1. C₈H₆CdClN₃O₃S (P2₁, #4), CB electrons: HSE06+SOC (remark: The electrons are so heavy that they may hop rather than move in bands, which the calculation assumes) Seebeck coefficient at 300 K (doping 1e+18 per cm³) -762 μV/K, Seebeck coefficient at 300 K (doping 1e+19 per cm³) -563 μV/K, Seebeck coefficient at 300 K (doping 1e+20 per cm³) -364 μV/K, Seebeck coefficient at 300 K (doping 1e+21 per cm³) -159 μV/K